Calculated properties

Compound & System & Method & Remark & Result \\
\hline
amorphous SiO2 with 4.1 OH per nm² & C atom (in a molecule with no bond to the surface; bonded to H and 2 C; one of 2 alike) of intact adsorbed pyrrole, coverage 0.69 per nm² & r2SCAN ΔSCF on r2SCAN+rVV10 geometries & not checked against measurements; one small patch, and a learned potential made the glass; the surface is metastable, as it has a lower form & core-level C 1s binding-energy shift (relative to C bonded to H and 2 C in gaseous pyrrole) 0.15 eV; initial-state part of the C 1s shift (relative to C bonded to H and 2 C in gaseous pyrrole) 0.92 eV; final-state (screening) part of the C 1s shift (relative to C bonded to H and 2 C in gaseous pyrrole) -0.77 eV \\
clean Ru(0001) surface & C atom (bonded to 3 H and O) of intact adsorbed MeOH, θ = 0.99 nm⁻² & PBEsol ΔSCF on r2SCAN+rVV10 geometries & not checked against measurements & core-level C 1s binding-energy shift (relative to C bonded to 3 H and O in gaseous MeOH, after adding the adsorbate-free surface's work function) -1.29 eV \\
amino-functionalized (001) facet of monoclinic-phase HfO$_2$, carrying 3.8 NH$_2$ bridges and 3.8 OH bridges per nm² & C atom (in C5H7O2; bonded to H and 2 C) of reacted acetylacetone (enol) (split into C5H7O2 (on Hf) and H (on N)), θ = 0.95 nm⁻² & HSE06 ΔSCF on r2SCAN+rVV10 geometries & not checked against measurements; the surface is metastable, as it has a lower form; other products may be lower & core-level C 1s binding-energy shift (relative to C bonded to H and 2 C in gaseous Hacac) -0.77 eV \\
bare Ir(111) & C atom (bonded to 3 H and Pt; C-Pt 2.03 Å; one of 2 alike) of intact adsorbed Pt(MeCp)Me3, coverage 0.98 per nm² & r2SCAN ΔSCF on r2SCAN+rVV10 geometries & not checked against measurements; a charge-transfer final state, so the main line may lie higher & core-level C 1s binding-energy shift (relative to C bonded to 3 H and Pt in gaseous Pt(MeCp)Me3, after adding the adsorbate-free surface's work function) 0.64 eV; final-state (screening) part of the C 1s shift (relative to C bonded to 3 H and Pt in gaseous Pt(MeCp)Me3, after adding the adsorbate-free surface's work function) -2.06 eV \\
amorphous Al$_2$O$_3$ with 7.2 F atoms/nm² & C atom (bonded to H, 2 C and Co; one of 5 alike) of intact adsorbed CoCp(CO)2, θ = 0.90 nm⁻² & HSE06 ΔSCF on r2SCAN+rVV10 geometries & not checked against measurements; one small patch, and a learned potential made the glass; the surface is metastable, as it has a lower form; a bond of the surface opens & core-level C 1s binding-energy shift (relative to C bonded to H, 2 C and Co in gaseous CoCp(CO)2) 0.11 eV \\
clean Mo(110) surface & C atom (bonded to 3 H and C; C-C 1.52 Å) of intact adsorbed ZnEt2, θ = 0.89 nm⁻² & PBEsol ΔSCF on r2SCAN+rVV10 geometries & not checked against measurements; at best metastable, as a reacted form is lower & core-level C 1s binding-energy shift (relative to C bonded to 3 H and C in gaseous ZnEt2, after adding the adsorbate-free surface's work function) -1.20 eV \\